When GaBa2GeP(20-1) in P2_1/m is calculated with r2SCAN, the surface energy per unit area is 0.44 J m-2. When NaSrFe4As4 in Cmmm is calculated with r2SCAN, the average volume per atom is 19.6 Å^3/atom. We ran the study of a defect (r2SCAN+rVV10, against HSE06's band edges) on F_i in TlI-type SnS and found that its E_form (mid-gap Fermi level, growth conditions favoring the defect) is 1.14 eV and its ΔEf of the interstitial (EF at mid-gap, μ of the pure element) is -2.33 eV. We ran r2SCAN on SnPr3(110) in Pm-3m and found that its work function φ is 2.90 eV. We ran r2SCAN on Sc35CaSb18P18 in P3m1 and found that its formation enthalpy is -1.37 eV per atom. We ran r2SCAN on ZrSrGe2O7 in P2_1/c (remark: with most of the surface rearranged) and found that its area-averaged γ of the equilibrium crystal shape (ECS) is 1.01 J m-2, its ECS flatness is 1.2, its elongation ratio of the Wulff shape is 1.155, its particle sphericity from the Wulff construction is 0.89 and its formation energy ΔEf for a 5 nm crystallite is -2.540 eV per atom. We ran G0W0@r2SCAN (with r2SCAN's spin-orbit coupling added) on Zn2SrAs2 in P-3m1 and found that its minimum vertical band gap from one-shot GW with spin-orbit coupling is 1.20 eV and its theoretical difference between the direct and fundamental band gaps (G0W0+SOC) is 0.00 eV. We ran r2SCAN on ZrCe2N3 in Immm (remark: the magnetic order is undecided) and found that its largest site-resolved magnetic moment is 0.40 μ_B, its saturation magnetization is 0.14 T, its magnitude of the spin polarization at the Fermi level is 33 % and its energy change from FM to the most stable non-FM ordering is 1 meV per magnetic atom. We ran r2SCANh on Be15SnTe8S8 in C2 and found that its theoretical band-gap energy (incl. SOC) is 1.56 eV, its theoretical density is 4.20 g/cm³ and its E_hull (compound itself excluded from the hull) is 146 meV/atom. When Nb12Sr14O42N in P1 (spin-restricted) is calculated with r2SCAN, the theoretical density is 5.55 g/cm³, the cohesive energy per atom is 6.40 eV per atom and the density of states at the Fermi level is 0.061 per eV per atom. When Pd15P2(11-26) in R-3 is calculated with r2SCAN+rVV10, the surface energy per unit area is 1.85 J m-2. When YCrO3 in Pnma is calculated with r2SCAN, the theoretical density is 5.75 g/cm³, the E_hull (compound itself excluded from the hull) is -58 meV/atom and the cohesive energy per atom is 6.44 eV per atom. Measurements on YCrO3 (Pnma) find a density of 5780 kg/m³, or 5.78 g/cm³. When Sc2C(01-13) in P-3m1 is calculated with r2SCAN+rVV10, the surface energy per unit area is 1.35 J m-2. We ran RPA, on RPBE's structures on Ti3ON(131) in C2/m (sites: 1) and found that its E_ads(H) from the RPA is -0.65 eV. When Pd5La2Ge2 in P4/mmm is calculated with r2SCAN, the average volume per atom is 19.1 Å^3/atom. When the (131) surface of Na3Mg2SbO6 in C2/m is calculated with r2SCAN, the surface energy per unit area is 0.95 J m-2.